First-principles data

a-SiO₂ (4.1 OH/nm²), band of the rock of CH3 bonded to C (mixed with the C-C stretch of CH3 bonded to C; 2 modes per cell) at the reacting site before the step O-H* + O-Ru(EtCp)* → (O)2Ru* + EtCpH (earlier: Ru(EtCp)(dmpd) binds at O-H and loses dmpd as Hdmpd; dmpd = 2,4-dimethylpentadienyl), 1.5 nm² supercell by PBEsol (remark: not checked against measurements; one small patch, and a learned potential made the glass; rough, from few k-points) -> integrated IR absorption intensity per cell, summed over both in-plane polarisations 4.7 km/mol